- Bi2 Sb4 Se3 Te6 (space group Cm, #8), 2D sheet, number of layers: 2: HSE06+D3(BJ) (remark: doubtful) E_vac − E_VBM 5.26 eV
- Sr2CaP4 (strontium calcium phosphide) (space group Fdd2, #43): PBEsol cell volume per atom 24.1 Å³/atom
- LaPtAlSi2 (lanthanum platinum aluminum silicide) (space group I4mm, #107), (1 0 0) facet, film 6.5 angstroms in thickness: PBEsol density of states N(E) averaged over approximately EF ± 0.2 eV 0.472 states/eV per atom
- Sr2Ir2GaSi (strontium iridium gallium silicide) (space group P4mm, #99), aluminum at the silicon position, 1 out of 4: r2SCAN+D3(BJ) density of states N(E) averaged over approximately EF ± 0.4 eV 0.408 states/eV per atom